Formula & Symmetry & Functional & Remark & Result \\
\hline
MoCo$_{10}$B$_3$ & Fm$\bar{3}$m, #225 & r2SCAN & - & Mo 4d PDOS at E$_F$ (states/eV/Mo atom) 0.31; Co 3d PDOS at E$_F$ (states/eV/Co atom) 0.63; B 2p PDOS at E$_F$ (states/eV/B atom) 0.080 \\
RaRuCl6 & C2/c & r2SCAN+rVV10 shifted to the HSE06 gap & - & calculated excess of the optical onset over the energy gap 0.06 eV; direct absorption edge (α = 10 μm⁻¹) 2.92 eV; direct optical absorption coefficient α at λ = 589 nm 2.5 per μm; maximum theoretical PV efficiency for a 0.5-micrometer-thick absorber (direct absorption only) 13.8 % \\
NbPdAu & I4mm, #107 & r2SCAN & - & average volume per atom 16.5 Å³ per atom \\
KTl₂TmCl₆ & R3̄ & r2SCAN+rVV10 & 4f levels left out & calculated electronic band gap 4.46 eV \\
BaZnGa3 & I4mm & r2SCAN & - & L* 80; a* value 2; b* 1; C* value in CIELAB color space 3 \\
LaNiZn & Pnma, #62 & r2SCAN & - & D(E$_F$) 0.69 per eV per atom \\
VMn$_3$P$_4$ & Pm, #6 & r2SCAN & - & average Bader volume of V 9.3 Å3; average Bader volume of Mn 9.8 Å3; average Bader volume of P 16.9 Å3 \\
Sb$_3$O(PO$_4$)$_3$ & P2$_1$/m, #11 & r2SCAN & - & effective mass of electrons 1.00 m0 \\
MgAuZnGa & R3m, #160 & r2SCAN & - & average volume per atom 18.1 Å³ per atom \\
Eu$_2$SiO$_3$Cl$_2$ & I4/m, #87 & r2SCAN & - & average partial charge on europium by Bader partitioning 1.62 e; average partial charge on silicon by Bader partitioning 3.32 e; average partial charge on oxygen by Bader partitioning -1.64 e; average partial charge on chlorine by Bader partitioning -0.81 e \\
BeZrTe & Cmmm, #65 & r2SCAN+rVV10 & - & average Bader volume of Be 6.7 Å3; average Bader volume of Zr 15.8 Å3; average Bader volume of Te 40.7 Å3 \\
BaMgSbF & P4/nmm, #129 & r2SCAN+rVV10 & - & principal EFG component V$_{zz}$ at the Ba site 7.10 ×10²¹ V/m²; EFG asymmetry (Ba) 0.00; magnitude of the Ba quadrupole coupling constant 40.5 MHz; highest nuclear quadrupole resonance frequency of barium 20.3 MHz; principal EFG component V$_{zz}$ at the Mg site 0.054 ×10²¹ V/m²; EFG asymmetry (Mg) 0.00 \\